DFT results

Crystal	System	Functional	Remark	Result
elementary step CHNH2* + * → NH2* + CH* on Si-terminated NiSi2(111)	-	r²SCAN+rVV10//rev-vdW-DF2	not checked against measurements	reaction energy E_rxn, non-interacting separate adsorbates -0.36 eV
Si(111), with one H on each top Si atom	etch step (*Si)2SiBr2 + Br(g) → (*Si)SiBr3 + *Si• (Br• breaking the Si-Si back bond; once the site has reacted with 1 HBr), 1.15 nm² cell	HSE06-D3(BJ)//r²SCAN+rVV10 with a CCSD(T) cluster correction	not checked against measurements; the path was followed in a higher electronic state; without the halogen atom's spin-orbit coupling	reaction energy relative to the separated reactants -0.90 eV
4H-SiC(0001) with 1 ML of OH (one atop each surface Si)	reaction O-H* + MoOCl4 → O-MoOCl3* + HCl, 0.98 nm² periodic slab model	optB88-vdW//r²SCAN+rVV10	not checked against measurements; on the hexagonally stacked one of this polytype's two terraces	ΔE, separated reactants → adsorbed products 0.31 eV; reaction energy from the separated reactants to the separated products 0.62 eV; ΔE_rxn (separated reactants → separated products, surface annealed) 0.18 eV; by-product desorption energy 0.31 eV
amorphous SiO2 with 4.1 OH per nm²	reaction OH* + imidazole → N2C3H3* + H2O, 1.45 nm² cell	r²SCAN+rVV10	not checked against measurements; one patch of a glass that a learned potential made; the reference surface relaxed to a lower form; the slab has a lower form	ΔE, separated reactants → adsorbed products 0.42 eV; reaction energy from the separated reactants to the separated products 0.79 eV; ΔE_rxn (separated reactants → separated products, surface annealed) 0.54 eV; by-product desorption energy 0.36 eV
clean (100) surface of TiN	reaction Ru(tmm)(CO)3 → Ru(tmm)(CO)2* + CO* (Ru(tmm)(CO)3 = tricarbonyl(trimethylenemethane)ruthenium) at a full inhibitor layer of benzenethiol (bound by PhSH → C6H5S* + ½ H2; 2.8 per nm²), less one molecule per cell,, 1.78 nm² periodic slab model	optB88-vdW//r²SCAN+rVV10	not checked against measurements	ΔE, separated reactants → adsorbed products -0.92 eV
reaction SiClI3* → SiI3* + Cl* on Si-terminated ZrSi2(021) (axes c < a < b)	-	rev-vdW-DF2	not checked against measurements	reaction energy E_rxn, non-interacting separate adsorbates -1.59 eV
clean (0001) surface of ruthenium	reaction Ru(C6H6)(chd) → Ru(chd)* + C6H6* (Ru(C6H6)(chd) = (benzene)(1,3-cyclohexadiene)ruthenium) at a full inhibitor layer of bis(dimethylamino)dimethylsilane (bound by SiMe2(NMe2)2 → SiC6H17N2* + ½ H2; 1.9 per nm²), 1.57 nm² periodic slab model	rev-vdW-DF2//r²SCAN+rVV10	not checked against measurements; the inhibitors move aside, over an unknown barrier	ΔE, separated reactants → adsorbed products -0.53 eV
splitting of Hf(NH3)Cl2* into HfCl2* + NH3* on the mixed hafnium/nitrogen-terminated HfN(100) surface	-	r²SCAN+rVV10//rev-vdW-DF2	this method puts whole depositions too far uphill; the program warned about an electronic state	reaction energy E_rxn, non-interacting separate adsorbates 0.01 eV
elementary step CH2CH* + * → CH2* + CH* on Ir(111)	-	optB88-vdW//rev-vdW-DF2	not checked against measurements	reaction energy E_rxn, non-interacting separate adsorbates -0.18 eV
Si40O40N18C10H14 model of amorphous SiOCN with 11 at.% hydrogen	reaction Si-C + HF → Si-F + H-C of one molecule with one Si-C bond, attack at the Si of one SiO1C3 unit, 1.84 Å bond taken as typical, leaving C attached to 2 H and 2 Si at 105°, 109° and 114° to this bond	r²SCAN on r²SCAN+rVV10 geometries	the same calculation in r2SCAN+rVV10 missed its lab check on reaction energies; the glass is a bond-switching model	E(product) − E(empty glass) − E(free molecule) -0.61 eV
NiSi(111) surface reaction SiCl2N(C(CH3)(NCH(CH3)2))(CH(CH3)2) → SiClN(C(CH3)(NCH(CH3)2))(CH(CH3)2) + Cl (Ni/Si termination, all species adsorbed)	-	optB88-vdW//rev-vdW-DF2	not checked against measurements; the surface itself rearranges	reaction energy E_rxn, non-interacting separate adsorbates -0.61 eV
reaction HCOOH* → HCO* + OH* on Mo(110) precovered with 1.7 PhEt per nm²	1.75 nm² cell, PhEt: ethylbenzene	rev-vdW-DF2	not checked against measurements; the search may have missed a lower arrangement of the layer	reaction energy E_rxn, non-interacting separate adsorbates -1.32 eV
2×1-reconstructed Ge(001), otherwise Cl-terminated	reaction Cl* + H* → HCl(g) (recombinative desorption) at the two atoms of one dimer (Ge-Cl and Ge-H), 2.56 nm² simulation cell	HSE06-D3(BJ)//r²SCAN+rVV10	not checked against measurements	reaction energy to the separated products 1.92 eV; ΔE_rxn (adsorbed products, before desorption) 1.41 eV; product desorption energy 0.51 eV
fluorinated wurtzite ZnO(10-10), with 11.9 F per nm²	ligand transfer F* + Al(C2H5)3 → C2H5* + AlF(C2H5)2, which hands C2H5 to a top Zn atom (originally bonded to 4 F and 1 O), 1.34 nm² cell	rev-vdW-DF2//r²SCAN+rVV10	not checked against measurements; the surface is metastable, as it has a lower form	reaction energy from the separated reactants to the separated products -0.64 eV
elementary step Al(C2H5)I2* + * → AlI2* + C2H5* on Al-terminated Al3Ti(110)	-	RPBE//rev-vdW-DF2	this method puts whole depositions too far uphill	reaction energy E_rxn, non-interacting separate adsorbates 0.06 eV
amorphous HfO2 with 6.7 OH/nm²	reaction [C4H9S]* + HfI4 → I* + [C4H9S]HfI3 at a full inhibitor layer of butanethiol (bound by BuSH + OH* → C4H9S* + H2O; 3.3 per nm²), less one molecule per cell,, 1.19 nm² periodic slab model	HSE06-D3(BJ)//r²SCAN+rVV10	not checked against measurements; in the adsorbed product the ligand only bridges to the surface; one patch of a glass that a learned potential made	ΔE, separated reactants → adsorbed products -1.98 eV
the reaction N(CH3)3* → CH3N(CH2)CH3* + H* on Pt(111)	-	RPBE//rev-vdW-DF2	not checked against measurements	reaction energy E_rxn, non-interacting separate adsorbates 0.00 eV
bond scission of adsorbed CH3Cl that gives CH3* and Cl* on cobalt (0001)	-	rev-vdW-DF2	not checked against measurements	reaction energy E_rxn, non-interacting separate adsorbates -1.69 eV
borophosphosilicate glass with three B and two P to 14 Si (modelled as Si28B6P4O75)	reaction B-O + H2 → B-H + H-O of one molecule with one B-O bond, at one 1.36 Å bond picked for a low product, with the attacked B bonded to 3 O, and the leaving O to 1 B and 1 Si at an angle of 149° to the bond	PBE0-D3(BJ) on r²SCAN+rVV10 geometries	the same calculation in r2SCAN+rVV10 missed its lab check on reaction energies; the glass is a bond-switching model; other bonds change too	E(product) − E(empty glass) − E(free molecule) 0.32 eV
a-WO3 surface (4.1 OH nm⁻²) representing the native oxide of tungsten	reaction [C5H13O2Si]* + Ru(tmm)(CO)3 → [C5H13O2Si]Ru(tmm)(CO)2* + CO (Ru(tmm)(CO)3 = tricarbonyl(trimethylenemethane)ruthenium) at a full inhibitor layer of trimethoxy(propyl)silane (bound by Si(nPr)(OMe)3 + H* → SiC5H13O2* + CH4O; 2.0 per nm²), 1.46 nm² periodic slab model	rev-vdW-DF2//r²SCAN+rVV10	not checked against measurements; one patch of a glass that a learned potential made	ΔE, separated reactants → adsorbed products 1.02 eV; reaction energy from the separated reactants to the separated products 1.25 eV
hydroxylated monoclinic ZrO2(-111), with 4.5 bridging OH per nm²	reaction O-H* + O-Hf(NEtMe)3* → (O)2Hf(NEtMe)2* + HNEtMe (later ligand exchange; following O-H* + Hf(NEtMe)4 → O-Hf(NEtMe)3* + HNEtMe; the grafted Hf is bonded to two O of the surface), 1.33 nm² cell	RPBE//r²SCAN+rVV10	not checked against measurements; other bonds change too	reaction energy to the separated products -0.12 eV; product desorption energy -0.34 eV
the reaction AlH(CH3)2Cl* → AlH(CH3)2* + Cl* on Al-terminated θ-CuAl2(001)	-	rev-vdW-DF2	this method puts whole depositions too far uphill; an adsorbate has partly split	reaction energy E_rxn, non-interacting separate adsorbates 0.10 eV
reaction C6H6* → cyclo[CCHCHCHCHCH]* + H* on Si-terminated tetragonal MoSi2(112) precovered with 16.9 Si per nm²	periodic surface cell of 1.24 square nanometres	RPBE//rev-vdW-DF2	not checked against measurements; the surface itself rearranges; the layer rearranges into a lower form than its reference; the layer has a lower arrangement that the search missed	reaction energy E_rxn, non-interacting separate adsorbates -0.95 eV
splitting of surface-bound MoO(NH)(OH)Cl2 into surface-bound Mo(NH)(OH)Cl2 and one oxygen adatom on the (001) face of beta-Mo2N terminated by molybdenum and nitrogen	-	rev-vdW-DF2	this method puts whole depositions too far uphill; the program warned about an electronic state	reaction energy E_rxn, non-interacting separate adsorbates -0.18 eV